First-principles data

* bare Ti(0001), ordered monolayer of the amine C4H11N (R-NH2 → RNH2*, R = butyl): rev-vdW-DF2 (remark: this kind of calculation missed its lab check; r2SCAN+rVV10's magnetism here may be an artefact; at one density or more, without spin, though the layer may be magnetic) energetically most favorable coverage on a per-molecule basis (out of 3.85, 4.49 and 5.39) 3.85 molecules/nm²
* unfunctionalized TiN(100), ordered monolayer of the sulfonic acid C6H6O3S (R-SO3H → RSO3* + ½ H2, R = phenyl): r2SCAN+rVV10 on rev-vdW-DF2 geometries (remark: this kind of calculation missed its lab check) energetically most favorable coverage on a per-molecule basis (out of 3.2, 3.74 and 4.48) 3.20 molecules/nm²
* pristine W(110), ordered monolayer of the phosphonic acid C7H9O3P (R-PO(OH)2 → RPO3H* + ½ H2, R = benzyl): rev-vdW-DF2 (remark: this kind of calculation missed its lab check) energetically most favorable coverage on a per-molecule basis (out of 3.54, 4.04 and 4.72) 4.04 molecules/nm²
* unfunctionalized NiAl(110), ordered monolayer of the phosphonic acid C12H27O3P (R-PO(OH)2 → RPO3H* + ½ H2, R = dodecyl): rev-vdW-DF2 (remark: this kind of calculation missed its lab check) energetically most favourable coverage on a per-molecule basis, of 3.46 and 4.33 4.33 molecules/nm²